Crystal, Symmetry, System, Method, Remark, Result
MgNi2In4, R-3m, "(10-11) surface, 3.7 Å film", DFT (PBEsol), doubtful, density of states within about 0.2 eV of the Fermi level 0.549 states/eV per atom
ordered Sr0.25Ca0.75Zn2, #156, -, r2SCAN meta-GGA, -, lattice constant a 5.639 Å; lattice constant c 8.782 Å
Pd5SnTe2, #139, "free-standing 2D crystal, 2 ML", rev-vdW-DF2, -, density of states within about 0.2 eV of the Fermi level 0.402 states/eV per atom
Hf2ZrS4Se2, -, free-standing 2D crystal, DFT-LDA, -, ionization potential 6.17 eV